gaseous NH2I, name: iodoamine | G0W0@ωB97X-D3(BJ)//ωB97X-D3(BJ) (remark: not checked against measurements) | binding energy of occupied level 6 (counted from the highest, with levels of like energy grouped): 21.3 eV | binding energy of occupied level 7 (counted from the highest, with levels of like energy grouped): 27.7 eV